Calculated properties

Mg4CuO5 (space group R-3m)
functional: DFT (PBE)
magnetic moment per atom: 0.10 μB/atom